{"compound": "amorphous InGaZnO4 (a-InGaZnO4)", "system": "O atom (bonded to 3 In; 3.43 Å from the defect) at interstitial H (charge -1; as a hydroxyl; nearest metals Ga at 2.5 Å, In at 2.7 Å, In at 2.9 Å, In at 2.9 Å and Zn at 3.0 Å)", "method": "r²SCAN", "remark": "such values missed their lab check; a learned potential made the glass; it may ionize in a larger cell; metals trap two of the electrons, and in HSE06 such forms are almost never as stable as charge +1; includes a lasting rearrangement of the glass", "nuclear quadrupole coupling constant C_Q of ¹⁷O [MHz]": 4.79, "quadrupolar asymmetry parameter ηQ": 0.77}